Ga4Al2O9 (gallium aluminum oxide) (C2/m) was studied in the Bethe-Salpeter equation (on r2SCAN's bands), where its Eb^BSE (lowest singlet exciton) equals 0.340 eV, its energy of the first bright exciton relative to the lowest singlet exciton equals 0.000 meV, its energy spacing from the lowest singlet exciton (S1) to the first nondark one equals 0.000 meV, its total oscillator strength per unit volume of the lowest-energy bright exciton equals 0.57 per nm³ and its oscillator strength f of the lowest-energy bright exciton, maximized over light polarization equals 1.7 per nm³.
Within the Bethe-Salpeter equation (on r2SCAN's bands), hexagonal ZnTiO3 (gap: HSE06) is found to have an Eb^BSE (lowest singlet exciton) of 0.561 eV, an energy of the first bright exciton relative to the lowest singlet exciton of 128 meV, an energy spacing from the lowest singlet exciton (S1) to the first nondark one of 25 meV, a total oscillator strength per unit volume of the lowest-energy bright exciton of 4.84 per nm³, an oscillator strength f of the lowest-energy bright exciton, maximized over light polarization of 7.3 per nm³ and a singlet–triplet exchange splitting of the lowest exciton of 135.1 meV.
Mg2P2Se6 (R-3) (gap: HSE06) was studied in the Bethe-Salpeter equation (on r2SCAN's bands), where its Eb^BSE (lowest singlet exciton) equals 0.370 eV, its energy spacing from the lowest singlet exciton (S1) to the first nondark one equals 288 meV and its singlet–triplet exchange splitting of the lowest exciton equals 180.7 meV.
YPS4 (P-1) (gap: G0W0) was studied in the Bethe-Salpeter equation (on r2SCAN's bands), where its Eb^BSE (lowest singlet exciton) equals 0.461 eV, its energy spacing from the lowest singlet exciton (S1) to the first nondark one equals 0.000 meV and its singlet–triplet exchange splitting of the lowest exciton equals 100.6 meV.